Rb2Li2Zn2TeS3 (space group No. 5); HSE06; formation energy: -1.16 eV per atom
Ti4WAl2C3 (space group No. 160), neutral Al-on-W antisite, 40 atoms/cell; HSE12s; density of states within about 0.4 eV of the Fermi level: 0.273 states/eV per atom
YNbSn (space group No. 129); PBEsol; density of states within about 0.4 eV of the Fermi level: 0.831 states/eV per atom
Ti2WMoC4 (11-20) (space group No. 160), 7.6-Å-thick slab; PBEsol (remark: doubtful: the cell isn't fully relaxed); density of states within about 0.2 eV of the Fermi level: 0.470 states/eV per atom
Ta7Cr6 (space group No. 166); PBEsol; formation energy: -0.04 eV per atom
MgCu5 (space group No. 12); r2SCAN; lattice constant a: 8.223 Å; lattice constant b: 3.687 Å; lattice constant c: 5.184 Å; density: 7.632 g/cm³; mean distance to the nearest neighbour: 2.530 Å; β of the conventional cell: 108.7 °
La5IrGa2 (010) (space group No. 55), 12.1-Å-thick slab; r²SCAN+SOC; density of states within about 0.2 eV of the Fermi level: 1.015 states/eV per atom
FeCoPd2 (space group No. 139), neutral missing Pd atom, 32-atom cell, μ_i = μ_i(pure element); r2SCAN; formation energy: 1.92 eV
La2AsTe (110) (space group No. 123), 6.3-Å-thick slab; AM05 (remark: doubtful: it includes the strain energy of another functional's geometry); surface energy: 0.52 J/m²
BaMnCO3F2 (space group P63/m), Sr substituting for Ba, 1 in 6; r²SCAN+rVV10; computed widest gap near the Fermi level: 3.359 eV; computed gap between filled and empty levels: 3.359 eV
Mg5Ag4Cu (space group No. 123); PBEsol (remark: without LO-TO splitting); highest zone-center phonon frequency: 268 cm⁻¹
CsVN2 (space group No. 227); vdW-DF-cx; volume: 18.0 Å³ per atom
In3AsS2 (100) (space group No. 71), 7.9-Å-thick slab; TASK; density of states within about 0.2 eV of the Fermi level: 0.134 states/eV per atom
MnCo2Sn (space group No. 225), Fe on the Co site, 1/16 substitution; optPBE-vdW (remark: doubtful: the average over energy may be far from the value at the Fermi level itself, and can even change the other way); spin polarisation near the Fermi level: 50.13 %
FrRb2TaTe4 (001) (space group No. 121), 9.2-Å-thick slab; HISS (remark: doubtful: it includes the strain energy of another functional's geometry); surface energy: 0.12 J/m²
RbSO2H (space group No. 12), neutral missing Rb atom (5-fold site), 40 atoms/cell; HSE06; computed widest gap near the Fermi level: 3.371 eV; computed gap between filled and empty levels: 0.990 eV; net spin moment of the cell: 0.999 μB; largest spin moment on one atom: 0.520 μB
Sc2Te3 (010) (space group No. 71), 8.7-Å-thick slab; PBEsol; ionization potential: 5.03 eV
Mg2InN (space group No. 166); optB88-vdW; density of states within about 0.2 eV of the Fermi level: 0.267 states/eV per atom
Cu2Ti3O8 (space group No. 12), Sb on the Ti site (site 1 of 2), 1/6 substitution; r2SCAN (remark: not the ground state); net spin moment of the cell: 3 μB; largest spin moment on one atom: 0.567 μB
Ga2Te2BrI (space group No. 8), neutral missing Br atom, 36 atoms/cell; rVV10 (remark: doubtful); computed widest gap near the Fermi level: 0.254 eV
hexagonal YSi2, Li on the Si site, 1/16 substitution; PET-OMAD-S (machine-learned potential); substitution energy: -0.79 eV
YSc2GaN4 (space group No. 6), neutral missing N atom (next to 1 Ga, 1 Sc and 2 Y), 32 atoms/cell; rev-vdW-DF2; net spin moment of the cell: 0.998 μB; largest spin moment on one atom: 0.159 μB
Ti6CoCu (space group I4/mmm), (100) surface, 6.3 Å film; N12; work function: 3.66 eV
GeSi8C (space group No. 8), neutral Ge-on-Si antisite (site 3 of 8), 60-atom cell, μ_i = μ_i(pure element); PBEsol; formation energy: 0.07 eV